1. reaction Sc(acac)3* → Sc(acac)2* + acac* on Al/Sc-terminated Al3Sc(111) precovered with 15.3 Al per nm², 2.03 nm² cell, acac: acetylacetonate: RPBE//rev-vdW-DF2 (remark: the surface itself rearranges; an adsorbed state may be short-lived; the barrier may be far too high, as the path may not begin at the reactant's lowest pose; DFT didn't follow the whole path; the reactant is unbound in this method, so this means little) activation barrier from the adsorbed reactant 0.88 eV
2. cubic ZnS, H_{i}–V_{S} pair, charge +1, atom: Zn with 1 H at 1.79 Å and 3 S at 2.33 to 2.39 Å, 1.8 Å from the defect: r2SCAN meta-GGA Bader charge of Zn (ground state) 0.91 e, change in the Bader charge of Zn (from the perfect crystal) -0.03 e
3. amorphous In-Ga oxide (In:Ga = 3:1), In atom (bonded to 5 O; to 6 O without the defect; 2.67 Å from the defect) at an O vacancy (charge +2; the missing O was bonded to 3 In and 1 Ga; nearest metals Ga at 2.0 Å, In at 2.3 Å, In at 2.7 Å, In at 2.8 Å and In at 3.1 Å): r2SCAN meta-GGA (remark: not checked against measurements; a learned potential made the glass; without the cell's charged background, about 0.2 eV higher per unit of positive charge; with the core hole its sign may differ) initial-state In 1s binding-energy shift (relative to its element's mean in the defect-free film) 0.61 eV, initial-state In 1s binding-energy shift (relative to the same atom without the defect) 0.41 eV
4. Mg at the W(001)/TiN(001) coincidence interface, 0.80 nm² of interface per solute atom, surface cell ratio 8:9, relative rotation 45°, residual TiN strain -0.2% / -0.2%: DFT (PBEsol) (remark: the same calculation in r2SCAN missed its lab check; an idealized interface, with no sites tried inside the TiN) Rice-Wang change in the work of separation per solute atom (negative if embrittling) (solute on the W fracture surface) -1.88 eV
5. the gas-phase insertion RhCl3 + GeH2 → Rh(GeH2Cl)Cl2: ωB97M-V//ωB97X-D3(BJ) Eckart tunneling factor at the highest transition state (100 °C, singlet path) 1, Eckart tunneling factor at the highest transition state (200 °C, singlet path) 1, Eckart tunneling factor at the highest transition state (300 °C, singlet path) 1, Eckart tunneling factor at the highest transition state (400 °C, singlet path) 1
6. PSG with a cation fraction P/(P + Si) of 1/9 (model Si32P4O74), reaction P-O + H2S → P-SH + H-O of one molecule with one P-O bond, in the product state for a representative 1.56 Å P–O bond, attacked P coordinated by 4 O, leaving O by 1 P and 1 Si at 153° to the bond: r²SCAN+rVV10 (remark: the glass is a bond-switching model) Bader charge of the attacked P 3.34 e, Bader charge of the leaving O -1.49 e, Bader charge of the molecule's S -0.43 e, Bader charge of the transferred H 0.68 e
7. α-cristobalite SiO2(101) slab bearing 4.9 single silanols (≡Si-OH) per square nanometer of surface, band of the twist of CH2 bonded to C and N (2 modes per cell) at the reacting site after the step O-H* + SiMe3(NEt2) → O-SiMe2(NEt2)* + CH4, cell area 1.6 nm²: DFT (PBEsol) (remark: such values missed their lab check in r2SCAN+rVV10; the product may have lower forms) harmonic wavenumber (intensity-weighted mean) 1274 cm-1
8. Si(100)-(2×1), with one H on each dimer atom, band of the bend of CH bonded to two C and Ru (the 4th highest in wavenumber of 5 such; 4 modes per cell) at the reacting site after the step Si-H* + Ru(EtCp)(dmpd) → Si-Ru(EtCp)* + Hdmpd (dmpd = 2,4-dimethylpentadienyl), 1.2 nm² cell: r²SCAN+rVV10 (remark: the product may have lower forms) harmonic wavenumber of the band's lowest mode 853 cm-1, harmonic wavenumber of the band's highest mode 907 cm-1